Simulation summary

| formula | system | theory | remark | result |
|---|---|---|---|---|
| interstitial H near the a-HfO<sub>2</sub>/a-SiO<sub>2</sub> interface | amorphous HfO<sub>2</sub> layer, 0.1 Å away from interface 1, bonded to 1 oxygen when the charge is +1 and to 1 silicon when it is -1 | TASK | one site in one model; includes a wider rearrangement of the stack; not converged with the cell's size; the same calculation in HSE06 missed its lab check | E(+1/-1) − E<sub>V</sub>, with E<sub>V</sub> of amorphous HfO<sub>2</sub> 2.91 eV |
| an O vacancy near the interface of amorphous HfO2 on amorphous Al2O3 | 3.0 Å into the amorphous Al2O3 from interface 1, at a site bonded to 3 Al | HSE06 | one site in one model; a lower structure may be missing; this method missed its lab check | E(+2/0) − E<sub>V</sub>, with E<sub>V</sub> of amorphous HfO<sub>2</sub> 4.31 eV; energy from the +2/0 transition level up to the amorphous HfO<sub>2</sub> CBM 1.24 eV; E(+2/0) − E<sub>V</sub>, with E<sub>V</sub> of amorphous Al<sub>2</sub>O<sub>3</sub> 4.35 eV; energy from the +2/0 transition level up to the amorphous Al<sub>2</sub>O<sub>3</sub> CBM 1.09 eV |